[r²SCAN] tetragonal SrPd2As2 in I4/mmm: lattice constant a = 4.395 Å, lattice constant c = 10.32 Å, density = 7.502 g/cm³, mean distance to the nearest neighbour = 2.716 Å, shortest distance from As to its first shell of neighbours = 2.554 Å, longest distance from As to its first shell of neighbours = 2.555 Å; vs expt.: a = 4.383, c = 10.179 Å
[GGA-PBE] tetragonal BaPb2Sn3O9 in P4/mmm: computed smallest direct gap = 1.384 eV
[DFT-LDA] monoclinic PbHfH6 in C2/m, in the unit cell of CaHfH6: density of states within about 0.2 eV of the Fermi level = 0.104 states/eV per atom
[mBJ] rhombohedral InGa2AlO6 in R3, (0001) biaxial strain, ε = +1% (remark: doubtful): hole mass (harmonic mean over directions) = 2.063 m_e
[PBE+D3(BJ)] hexagonal WMo3S8 in P-6m2: hole mass (harmonic mean over directions) = 0.710 m_e
[GGA-PBE] TiWN in P3m1, +3% uniaxial strain along [0001], other dimensions held: density of states within about 0.2 eV of the Fermi level = 0.472 states/eV per atom, mean Fermi velocity = 4.995 10⁵ m/s, energy relative to the unstrained cell = 14.09 meV/atom, uniaxial stress, positive in tension = 11.94 GPa
[MACE-MPA-0 (machine-learned potential)] tetragonal TaVO4 in P-421m (remark: without LO-TO splitting): highest zone-center phonon frequency = 824 cm-1
[DFT-LDA] rhombohedral CaCdF4 in R-3m, (10-10) biaxial strain, ε = +1.5%: volume = 12.6 Å³/atom